We ran PBE on KYTi2O6 (space group P4/mmm) (at 6 GPa) and found that its ΔV/V is -3.151 %. When Ba2Ag2CSe (space group P-6m2) (at 1.5 GPa) is calculated with PBEsol, the ΔV/V is -2.851 %. We ran PBE on Pb6SnS7 (space group R-3m) (at 1.5 GPa) and found that its ΔV/V is -2.647 %. We ran PBEsol on SnPb5C4Ge2 (space group P3m1) (at 2 GPa) and found that its ΔV/V is -2.861 %. We ran PBEsol on Be2RuPt (space group P4/mmm) (at 8 GPa) and found that its ΔV/V is -3.092 %. When MgScAlO4 (space group R3m) (at 4 GPa) is calculated with PBEsol, the ΔV/V is -2.164 %. We ran PBE on CdMn3Te4 (space group P-3m1) (at 1.5 GPa) and found that its ΔV/V is -2.847 %. When CoNi4Cu5 (space group P-6m2) (at 10 GPa) is calculated with PBEsol, the ΔV/V is -4.480 %.